## ScNbO$_4$ (space group C2/m, No. 12)
r2SCAN meta-GGA results
K$_0$: 166 GPa

## Ca$_2$Au$_2$Zn (space group Immm, No. 71)
r2SCAN meta-GGA results
K$_0$: 62 GPa

## CaPtGa5 (space group P4/mmm)
r2SCAN meta-GGA results
K$_0$: 76 GPa

## Sc$_{12}$Ni$_6$Al (space group Im$\bar{3}$, No. 204)
r2SCAN meta-GGA results
K$_0$: 82 GPa

## NbVFe$_4$ (space group F$\bar{4}$3m, No. 216)
r2SCAN meta-GGA results
K$_0$: 142 GPa

## Sr$_3$Mg$_2$ (space group P4/mbm, No. 127)
r2SCAN meta-GGA results
K$_0$: 18 GPa

## orthorhombic BaCuInSe3 (space group No. 63)
r2SCAN+rVV10 results
K$_0$: 52 GPa

## Fe$_2$RuIr$_6$ (space group P$\bar{1}$, No. 2)
r2SCAN meta-GGA results
K$_0$: 305 GPa

## La2NiAgZn (space group P21/m)
r2SCAN meta-GGA results
K$_0$: 53 GPa

## Ba$_2$AgZn$_3$Ge$_4$ (space group P$\bar{4}$m2, No. 115)
r2SCAN meta-GGA results
K$_0$: 61 GPa

## Y2ZnMnO6 (space group P21/c)
r2SCAN+U results
K$_0$: 189 GPa

## AgCu$_2$AsTe$_4$ (space group I$\bar{4}$2m, No. 121)
r2SCAN+rVV10 results
K$_0$: 56 GPa

## ordered Pd$_3$Ga$_{0.5}$Al$_{0.5}$ (space group P4/mmm, No. 123)
r2SCAN meta-GGA results
K$_0$: 179 GPa

## ottemannite Sn2S3 (space group Pnma)
r2SCAN+rVV10 results
K$_0$: 30 GPa

## Y$_2$PdAg (space group P4/mmm, No. 123)
r2SCAN meta-GGA results
K$_0$: 83 GPa

## Fe$_2$ZrF$_8$ (space group C2/m, No. 12)
r2SCAN+U results
K$_0$: 60 GPa